DFT results

Calculations on tetragonal C$_2$Hf$_3$N in I4/mmm with PBEsol yield a Drude plasma energy (mean over directions) of 5.676 eV, a Drude plasma energy (in the basal plane) of 5.731 eV, a Drude plasma energy (along c) of 5.567 eV, a resistivity times mean free path, ρλ (mean over directions) of 13.26 10⁻¹⁶ Ω m², a resistivity times mean free path, ρλ (in the basal plane) of 12.98 10⁻¹⁶ Ω m² and a resistivity times mean free path, ρλ (along c) of 13.85 10⁻¹⁶ Ω m².